Simulation summary

- Nb3RhN (Cmcm): r2SCAN plasma frequency ωp 3.60 eV, √⟨v_F²⟩ 3.09 ×10⁵ m/s, ρ·λ 12.6 ×10⁻¹⁶ Ω m², minimum plasma frequency 3.16 eV, highest plasma frequency ωp in any direction 4.22 eV, product of bulk resistivity and mean free path (ρ0λ) along the optimal axis 9.86 ×10⁻¹⁶ Ω m²